Ti-doped t-ZrO2 (P42/nmc, 6.25% Ti on cation sites), coherent with the (111) plane of the polar phase at -2% biaxial strain, in its own most stable orientation, one SQS supercell (Zr30Ti2O64)
functional: PBEsol
remark: not checked against measurements
mean electronic dielectric constant: 5.60

CH2 on the bare (101) surface of anatase TiO2, associative (non-dissociative) adsorption at 0.86 nm⁻²
functional: RPBE-D3//r²SCAN+rVV10
remark: not checked against measurements
ΔE_ads (negative means binding): -2.91 eV

pristine Cu(111), Zn atom (bonded to 2 Cl, and to 3 Cu of the surface) of intact adsorbed ZnCl2, adsorbate coverage of 1.14 per nm²
functional: r²SCAN+rVV10
remark: at best metastable, as a reacted form is lower
r(Zn-Cl): 2.30 angstrom
minimum Zn–Cu bond distance to the substrate: 2.43 angstrom
max. Zn-Cu bond length (adsorbate-substrate): 2.48 angstrom
vertical distance above the highest heavy atom of the adsorbate-free surface: 1.9 angstrom

the gas-phase ion-pair formation e⁻ + RhMe(CO)3 → RhMe(CO)2⁻ + CO⁺ + e⁻
functional: r²SCAN-D4//ωB97X-D3(BJ)
remark: not checked against measurements
thermochemical reaction threshold ΔE(0 K): 13.94 eV